Simulation summary

ωB97M-V/SMD//B3LYP-D4 gives the second TS in the aqueous Al-N bond-breaking reaction between HF and the AlCl2(H2O)-NHAl(OH)2(H2O) cluster model of AlN (3 further explicit waters, etchant at 1 mol/L, a path on which the metal first binds the new group; at this point: Al-N breaks) a Wiberg bond index (WBI) for the Al-N bond to the departing group of 0.10, an IAO partial charge of the central Al of 1.26 e and a q_IAO(leaving N) of -1.07 e.